Q: What does HSE06 on r2SCAN geometries give for an O atom (bonded to 1 In, 2 Ga and 1 Zn at 1.88 to 2.20 Å) in amorphous In-Ga-Zn oxide (In:Ga:Zn = 1:4:1) (defect-free, quenched sample 3) (remark: such values missed their lab check; a learned potential made the glass)?
A: The ¹⁷O C_Q is 2.53 MHz.

Task: estimate the HSE06 result for Se on O's site in wurtzite ZnO in P63mc (in its lowest form at each charge) (remark: it may have changed its form; not checked against measurements).
Answer: formation energy at -1% strain under [100] uniaxial stress relative to the unstrained crystal, charge state +1, energetically most favourable orientation, Fermi level at the valence band maximum 41 meV